{"formula": "amorphous SiO2 with 4.1 Si-CH3 per nm²", "case": "one impact of a neutral 25 eV H atom, incident along the normal, aimed at a point 0.1 Å from the highest Si atom, on a line that passes 1.28 Å from H 1.7 Å above the top and 1.40 Å from C 0.8 Å above the top, slab at 0 K, at the moment of the greatest force on the projectile", "xc": "DFT-r2SCAN", "remark": "not checked against measurements; the pseudopotentials make the closest collision's repulsion too low; one trajectory, not a mean; a learned potential made the glass", "potential energy (relative to the slab at rest and the projectile far away) [eV]": 23.45}